Calculated properties

DFT-r2SCAN gives BaPbLuTaO₆(011̄2) surface (R3, #146) a surface energy σ of 1.06 J m-2. r2SCAN+rVV10 gives NaZn₂Cr₂O₁₀H₃(111) surface (C2/m, #12) (no spin) (remark: may be polar) a surface energy σ of 0.77 J m-2. r2SCAN+rVV10 gives Sc₃SbTe₂(105) surface (Immm, #71) a surface energy σ of 0.70 J m-2. DFT-r2SCAN predicts that CaYTa₂O₃N₃(022̄1) surface (R3, #146) has a surface energy σ of 1.46 J m-2. DFT-r2SCAN gives LiSrPO₄(0001) surface (P6₃, #173) (remark: perhaps lowered by a distortion) a surface energy σ of 0.87 J m-2. DFT-r2SCAN gives LaPd₄Ag(010) surface (Cmmm, #65) a surface energy σ of 1.34 J m-2. DFT-r2SCAN gives ZrW₂N₄(110) surface (Pbcn, #60) a surface energy σ of 2.59 J m-2. DFT-r2SCAN predicts that the (111) surface of Ca2NbO4 (Pbam) has a surface energy σ of 0.97 J m-2. DFT-r2SCAN gives the (001) surface of Hf2TiNb3O9N3 (P21) a surface energy σ of 1.15 J m-2. r2SCAN+rVV10 predicts that Po₂Te₃(112̄3) surface (R3̄m, #166) (remark: perhaps lowered by a distortion) has a surface energy σ of 0.31 J m-2. DFT-PBEsol predicts that LiAl₃(0001) surface (R3̄m, #166) has a surface energy σ of 0.84 J m-2. DFT-r2SCAN gives Ta₂NbB₂(100) surface (P4/mbm, #127) a surface energy σ of 3.41 J m-2. DFT-r2SCAN gives the (103) surface of Na7SrMgPd (P4mm) a surface energy σ of 0.31 J m-2. DFT-r2SCAN gives OsTc₃N₂(0001) surface (P6₃/mmc, #194) a surface energy σ of 1.83 J m-2. r2SCAN+rVV10 predicts that the (310) surface of LiSb2 (Fm-3m) has a surface energy σ of 0.34 J m-2. DFT-PBEsol gives YNiZnSi₂(110) surface (I4̄m2, #119) (no spin) a surface energy σ of 1.74 J m-2.